Calculated properties

crystal; system; functional; remark; result
one additional C atom incorporated in an amorphous Ta75Si25 matrix; in one cell, at the most stable site, with nearby atoms Ta 2.11, Ta 2.12, Ta 2.19, Ta 2.21, Ta 2.29, Ta 2.31 Å away; r²SCAN; a learned potential made the glass; "frequency of the lowest of three localized C vibrations with the host held fixed 485 cm-1; middle of the three C normal-mode frequencies in a rigid host 625 cm-1; wavenumber of the highest of three localised carbon modes in a rigid host 724 cm-1"
atomic C on the ferromagnetically ordered Ni(111) surface; 2.1 C atoms/nm², most stable site; rev-vdW-DF2; -; "frequency ν of the softest of the three localized C modes with the host held fixed 533 cm-1; second lowest of the three C normal-mode frequencies in a rigid host 537 cm-1; wavenumber ν̃ of the highest of three localised carbon vibrations in a static lattice 570 cm-1"